{"compound": "cubic NiSbS", "space_group": "P2_13, no. 198", "system": "ε_biax = +0.8% in the (001) plane", "method": "MACE-MPA-0 (machine-learned potential)", "ΔE vs. the undeformed cell [meV atom⁻¹]": 1.505, "average of the two in-plane principal stresses (tension taken as positive) [GPa]": 1.678}
{"compound": "PbBr2", "system": "nanosheet, under an in-plane biaxial strain of +1.2%", "method": "DFT-PBEsol", "ΔE vs. the undeformed cell [meV atom⁻¹]": 0.785, "avg. in-plane σ2D (tension > 0) [N/m]": 0.228}
{"compound": "C14 TiMn2", "system": "ε_biax = -2% in the (0001) plane", "method": "DFT-PBEsol", "remark": "doubtful", "ΔE vs. the undeformed cell [meV atom⁻¹]": 11.65}
{"compound": "monoclinic GeSi3", "space_group": "Cm, no. 8", "system": "uniaxial [001] strain of -2%", "method": "GFN1-xTB (tight binding)", "ΔE vs. the undeformed cell [meV atom⁻¹]": 2.729, "σ (uniaxial, tension positive) [GPa]": -1.793}
{"compound": "B2PN", "system": "nanosheet, under an in-plane biaxial strain of -3%", "method": "WC", "ΔE vs. the undeformed cell [meV atom⁻¹]": 53.76, "avg. in-plane σ2D (tension > 0) [N/m]": -8.635}
{"compound": "tetragonal Cs2SnBrI5", "space_group": "I4mm, no. 107", "system": "ε_biax = +2.4% in the (001) plane", "method": "PET-MAD-S 1.6 (machine-learned potential)", "ΔE vs. the undeformed cell [meV atom⁻¹]": 1.941, "average of the two in-plane principal stresses (tension taken as positive) [GPa]": 0.327}
{"compound": "Ge2Sb2Te5", "space_group": "Cm", "system": "+2.4% biaxial strain in the (100) plane", "method": "DFT-PBEsol", "remark": "doubtful", "ΔE vs. the undeformed cell [meV atom⁻¹]": 9.770}
{"compound": "CdSiSeTe2", "system": "sheet, +1% uniaxial strain in its plane, at right angles to a shortest lattice vector, other dimensions held", "method": "MACE-MPA-0 (machine-learned potential)", "ΔE vs. the undeformed cell [meV atom⁻¹]": -3.690, "uniaxial stress (tension positive) [N/m]": -1.308}
{"compound": "trigonal YbMg2Bi2", "space_group": "P-3m1, no. 164", "system": "(0001)-plane biaxial strain: +2.4%, cell clamped out of plane", "method": "DFT-PBE", "ΔE vs. the undeformed cell [meV atom⁻¹]": 9.514, "average of the two in-plane principal stresses (tension taken as positive) [GPa]": 2.008}
{"compound": "rhombohedral Zn2SnGeO6", "space_group": "R3, no. 146", "system": "ε_biax = -0.75% in the (10-10) plane", "method": "rigid-ion Morse (force field)", "ΔE vs. the undeformed cell [meV atom⁻¹]": 1.440, "average of the two in-plane principal stresses (tension taken as positive) [GPa]": -3.035}
{"compound": "orthorhombic InAlPAs", "space_group": "Pmm2, no. 25", "system": "ε_biax = -1.5% in the (001) plane", "method": "DFT-PBEsol", "ΔE vs. the undeformed cell [meV atom⁻¹]": 3.418, "average of the two in-plane principal stresses (tension taken as positive) [GPa]": -1.533}
{"compound": "hexagonal HfWN2", "space_group": "P-6m2, no. 187", "system": "ε_biax = -1.2% in the (0001) plane", "method": "SevenNet-0 (machine-learned potential)", "ΔE vs. the undeformed cell [meV atom⁻¹]": 5.604, "average of the two in-plane principal stresses (tension taken as positive) [GPa]": -7.831}